Simulation summary

Calculations on an InxGa1−xAs (x = 0.375)/GaAs heterostructure (substrate: GaAs(110)) with HSE06+SOC yield a conduction-band edge of GaAs above that of In0.375Ga0.625As of 0.241 eV, a valence-band edge of In0.375Ga0.625As above that of GaAs of 0.193 eV, a calculated band gap of In0.375Ga0.625As of 0.871 eV and a calculated band gap of GaAs of 1.30 eV.